[DFT-HSE06] zinc-blende InAs (space group F-43m), H on As's site, neutral, H relaxed off the site, like an interstitial beside a vacancy (remark: from a small supercell, whose images affect the defect strongly): smallest eigenvalue of the on-site force-constant matrix of H = 1.2 eV/Å², on-site force constant of H along the intermediate principal axis = 1.5 eV/Å², on-site force constant of H along the stiffest direction = 2.8 eV/Å²